Calculated properties

Compound & Space group & System & Functional & Remark & Energy of substitution [eV] \\
\hline
tin(II) oxalate (SnC2O4) & C2/c & P substituting for C, 1 in 12 & DFT-r2SCAN & doubtful: it includes the strain energy of another functional's geometry & 0.03 \\
cinnabar cadmium telluride & - & P substituting for Cd, 1 in 12 & DFT-PBEsol & doubtful & 2.03 \\
La2CoCuC & P4/mmm & Pt substituting for Cu, 1 in 6 & DFT-PBEsol & - & -1.74 \\
ordered Hf0.5Ti0.5Se1.5Te0.5 & P3m1 & Bi substituting for Te, 1 in 4 & r2SCAN+SOC & doubtful: it includes the strain energy of another functional's geometry & 1.39 \\
Co2AlSi2 & P-3m1 & Ge substituting for Si, 1 in 18 & PET-MAD-S 1.6 (machine-learned potential) & - & 0.76 \\
orthorhombic vanadium pentoxide & Pmmn & H substituting for O (1-fold site), 1 in 20 & DFT-PBEsol & - & 3.01 \\
VCr2Mn3 & P4/mmm & Co substituting for Cr, 1 in 8 & r2SCAN+rVV10 & doubtful: it includes the strain energy of another functional's geometry & -3.30 \\
ordered Cs0.5Rb0.5CdSb & P-3m1 & Bi substituting for Sb, 1 in 8 & DFT (LDA) & doubtful: it includes the strain energy of another functional's geometry & 0.22 \\
La5Ag2Sb & I4/mcm & Mg substituting for Ag, 1 in 8 & DFT-HSE06 & - & 0.49 \\
WTiSi3C5 & P3m1 & N substituting for C (next to 1 Si and 3 Ti), 1 in 20 & DFT-PBEsol & doubtful: the cells may differ in a second way, such as a distortion that only some of them made, so their differences needn't come from the stated change & -2.84 \\
GaBAs2 & P3m1 & Zn substituting for Ga, 1 in 9 & WC & doubtful: it includes the strain energy of another functional's geometry & 0.13 \\
Cu2SnTe3 & Cm & Si substituting for Cu, 1 in 10 & GAM & doubtful: it includes the strain energy of another functional's geometry & 1.60 \\
VNi & Pnma & Au substituting for Ni (11-fold site), 1 in 16 & DFT-r2SCAN & - & 0.89 \\
Ca3Al2P4 & C2/c & Se substituting for P (6-fold site), 1 in 16 & MS0 & doubtful: it includes the strain energy of another functional's geometry & 0.49 \\
Zr6CN & P-31c & P substituting for N, 1 in 4 & PET-MAD-S 1.6 (machine-learned potential) & - & 1.62 \\
InGaAl2N4 & P-42c & Mg substituting for In, 1 in 4 & DFT-PBEsol & - & 0.11 \\